Within PBEsol, interstitial W in Al5W (P6322) (remark: the same calculation in r2SCAN missed its lab check on diffusion in compounds; its lowest form is W on Al's site plus Al interstitial; a lower path may exist; may depend on the cell's size) is found to have a basal-plane migration energy of 1.14 eV, a basal-plane diffusion activation energy Q, E$_f$ + E$_m$, stoichiometric composition at 300 °C of 6.93 eV, an E$_{sp}$ − E$_{unrec}$ (⊥ c), saddle point minus unreconstructed defect of 0.34 eV, a c-axis migration barrier of 1.14 eV, a c-axis diffusion activation energy Q, E$_f$ + E$_m$, stoichiometric composition at 300 °C of 6.93 eV and a diffusion barrier along [001] with the lowest metastable state along the pathway as the energy zero of 0.83 eV.
Diffusion of interstitial H in cubic GaP (path: the lowest for long-range travel, charge -1) was studied in HSE06 (remark: not checked against measurements), where its diffusion barrier equals 0.98 eV, its ΔV$_m$ (> 0 if the migration barrier rises under compression) equals -0.4 Å³, its rate of change of the diffusion barrier with equibiaxial tensile strain in the (001) plane equals 2 meV/%, its min. dE_m/dε over orientations (uniaxial stress ∥ [110], tensile ε > 0) equals -26 meV/% and its upper limit over orientations of the slope of hopping barrier versus tensile strain, uniaxial loading along [110] equals 29 meV/%.
C migration by the interstitial mechanism in MnP-type NiSi (Pnma) (path: the lowest for long-range travel along one line) was studied in RPBE (remark: not checked against measurements), where its diffusion barrier equals 0.84 eV.
Diffusion of interstitial Ge in anatase TiO$_2$ (path: the lowest for long-range travel, charge +4) was studied in HSE06 (remark: not checked against measurements), where its diffusion barrier equals 1.39 eV, its ΔV$_m$ (> 0 if the migration barrier rises under compression) equals -1.1 Å³, its rate of change of the diffusion barrier with equibiaxial tensile strain in the (001) plane equals -17 meV/%, its min. dE_m/dε over orientations (uniaxial stress ∥ [100], tensile ε > 0) equals -42 meV/% and its upper limit over orientations of the slope of hopping barrier versus tensile strain, uniaxial loading along [100] equals 29 meV/%.
Within r2SCAN, diffusion of interstitial Zr in zincblende Si$_{0.5}$Ge$_{0.5}$ (No. 216) (an ordered alloy, path: the lowest for long-range travel, charge +1) (remark: a change of spin could lower the barrier; not checked against measurements) is found to have a diffusion barrier of 2.32 eV, a ΔV$_m$ (> 0 if the migration barrier rises under compression) of 10.1 Å³, a lowest slope of migration energy vs. tensile biaxial strain in the (001) plane among hop orientations of -70 meV/%, a biaxial strain sensitivity of the activation energy for migration, (001) plane, tension positive, signed maximum over orientations of -67 meV/%, a min. dE_m/dε over orientations (uniaxial stress ∥ [110], tensile ε > 0) of -90 meV/% and an upper limit over orientations of the slope of hopping barrier versus tensile strain, uniaxial loading along [110] of 26 meV/%.
Within PBEsol, diffusion of the Ni self-interstitial along the Σ5 (210)[001] symmetric tilt grain boundary in fluorite NiSi2 (remark: not checked against measurements; a path might leave an antisite behind) is found to have an activation energy for migration along [001] of 1.88 eV, an activation energy for migration along [1$\bar{2}$0] of 1.88 eV, a lowest-direction migration energy relative to bulk of 0.29 eV and a migration barrier in the easiest direction minus the bulk's, plus the segregation energy of -2.10 eV.
Within RPBE on r2SCAN geometries, vacancy-mediated migration of Ag in MoN (No. 62) (on the Mo site, paired with a V_Mo, axes b < c < a) (remark: not checked against measurements; the perfect host can distort, which makes this less sure; a structure wasn't relaxed in its final electronic state; activation energies built on it missed their lab check) is found to have an E$_m$ along [010] of 2.84 eV, an upper-bound migration barrier for diffusion in the (100) plane of 2.89 eV, an upper bound on the 3D migration barrier of 3.25 eV and a peak energy of the highest impurity–vacancy exchange step, measured from the most strongly bound impurity–vacancy pair of 0.08 eV.
Within PBEsol, a single Ru vacancy at the surface of an hcp Ru(11$\bar{2}$0) slab (in a larger supercell of 160 lattice sites, no surface reconstruction) (remark: the same calculation in r2SCAN missed its lab check on pure metals' adatoms; uses lower magnetic states in which it wasn't relaxed; this ideal face wouldn't be stable in equilibrium) is found to have an E$_m$ (∥ [001]) of 0.90 eV and a migration energy E$_m$ for motion across [001] of 1.66 eV.
Within HSE06, diffusion of O-site Cl via O vacancies in θ-Al$_2$O$_3$ (path: the lowest for long-range travel along one line, charge +3) (remark: not checked against measurements) is found to have a diffusion barrier of 2.41 eV, a ΔV$_m$ (> 0 if the migration barrier rises under compression) of 1.0 Å³, a rate of change of the diffusion barrier with equibiaxial tensile strain in the (001) plane of 7 meV/% and a strain derivative of the migration barrier for uniaxial stress along [100] (tensile strain positive) of 163 meV/%.
diffusion of the Mo self-interstitial along the (112)[1-10] symmetric tilt grain boundary in C11b MoSi2 was studied in PBEsol (remark: not checked against measurements), where its activation energy for migration along [1$\bar{1}$0] equals 2.41 eV.
diffusion of the O vacancy along the (-111) twin boundary in monoclinic HfO2 (q = +2) was studied in r2SCAN (remark: not checked against measurements; no finite-size charge correction; the two grains differ in potential), where its activation energy for migration along [101] equals 0.89 eV, its migration energy in the plane, orthogonal to [101] equals 1.10 eV and its lowest-direction migration energy relative to bulk equals 0.08 eV.
Diffusion of Cu-site Au via Cu vacancies in fcc Cu (path: the lowest for long-range travel) was studied in r2SCAN, where its diffusion barrier equals 0.80 eV.